DFT results

Ti3Ta2Mo (P-1) by DFT-r2SCAN => mean Bader basin volume V_Bader of Ti 12.4 Å³, mean Bader basin volume V_Bader of Ta 21.3 Å³, mean Bader basin volume V_Bader of Mo 22.7 Å³
Na3Tl5 (I4/mmm) by DFT-r2SCAN => mean Bader basin volume V_Bader of Na 10.8 Å³, mean Bader basin volume V_Bader of Tl 37.9 Å³
GdRu2Al10 (Cmcm) by DFT-r2SCAN => mean Bader basin volume V_Bader of Gd 17.8 Å³, mean Bader basin volume V_Bader of Ru 37.2 Å³, mean Bader basin volume V_Bader of Al 11.8 Å³
Ti3MoC4 (I4/mmm) by DFT-r2SCAN => mean Bader basin volume V_Bader of Ti 7.7 Å³, mean Bader basin volume V_Bader of Mo 11.1 Å³, mean Bader basin volume V_Bader of C 11.7 Å³
C4H6O6Zn (P21/c) by r2SCAN+rVV10 => mean Bader basin volume V_Bader of Zn 9.0 Å³, mean Bader basin volume V_Bader of H 3.0 Å³, mean Bader basin volume V_Bader of C 7.2 Å³, mean Bader basin volume V_Bader of O 15.4 Å³
ZnBeF4 (zinc tetrafluoroberyllate) (I-4) by DFT-r2SCAN => mean Bader basin volume V_Bader of Zn 11.5 Å³, mean Bader basin volume V_Bader of Be 1.3 Å³, mean Bader basin volume V_Bader of F 17.1 Å³
WRuZn (P4/nmm) by DFT-r2SCAN => mean Bader basin volume V_Bader of W 14.4 Å³, mean Bader basin volume V_Bader of Ru 16.6 Å³, mean Bader basin volume V_Bader of Zn 12.2 Å³
Ca16Mg12Pd (Cm) by DFT-r2SCAN => mean Bader basin volume V_Bader of Ca 20.5 Å³, mean Bader basin volume V_Bader of Mg 46.0 Å³, mean Bader basin volume V_Bader of Pd 54.4 Å³